Simulation summary

Compound; Symmetry; Case; Functional; Result
ErPd2Sn(1 1 0) slab; Fm-3m, no. 225; 4.7 Å film; PBEsol+DMFT; "largest long-lived d-shell local moment in the paramagnetic state 0.012 μ_B; largest instantaneous d-shell moment m_inst 0.708 μ_B; effective mass enhancement 1.009"
ZrNbMn2; P4/mmm, no. 123; -; PBEsol+DMFT; "largest long-lived d-shell local moment in the paramagnetic state 0.324 μ_B; largest instantaneous d-shell moment m_inst 1.890 μ_B; effective mass enhancement 1.389"
Sr2NiCuAs2; P-6m2, no. 187; neutral missing Cu atom (VCu), 24-atom cell; PBEsol+DMFT; "largest long-lived d-shell local moment in the paramagnetic state 0.244 μ_B; largest instantaneous d-shell moment m_inst 0.952 μ_B"
NbVI6; P-31m, no. 162; neutral Ar at an interstitial site (Ar_i), 24-atom cell; PBEsol+DMFT; "largest long-lived d-shell local moment in the paramagnetic state 2.852 μ_B; largest instantaneous d-shell moment m_inst 3.053 μ_B"
TaMoRh3Co3; P-6m2; neutral Co-on-Rh antisite, 24-atom cell; PBEsol+DMFT; "largest long-lived d-shell local moment in the paramagnetic state 0.367 μ_B; largest instantaneous d-shell moment m_inst 1.794 μ_B"
Ti2Ir2Co2ZnAl; P-4m2, no. 115; -; PBEsol+DMFT; "largest long-lived d-shell local moment in the paramagnetic state 0.449 μ_B; largest instantaneous d-shell moment m_inst 1.567 μ_B"
La2Nb2O5S2; I4/mmm; N substituting for O (4-fold site), 20% N; PBEsol+DMFT; "largest long-lived d-shell local moment in the paramagnetic state 0.265 μ_B; largest instantaneous d-shell moment m_inst 1.463 μ_B"
SrCuRhSb2; P4/nmm, no. 129; -; PBEsol+DMFT; "largest long-lived d-shell local moment in the paramagnetic state 0.062 μ_B; largest instantaneous d-shell moment m_inst 1.101 μ_B; effective mass enhancement 1.046"